## WAl5 [R32], -2% biaxial strain in the (10-10) plane
r²SCAN results
length of lattice vector c: 12.86 Å
ρ: 5.988 g cm⁻³
average nearest-neighbor distance: 2.672 Å
shortest center-to-vertex distance in the W coordination polyhedron: 2.675 Å
longest center-to-vertex distance in the W coordination polyhedron: 2.869 Å
(10-10) out-of-plane strain: 1.466 %
expt.: unstrained WAl5 (P63): density = 5.742 g/cm³ (X-ray)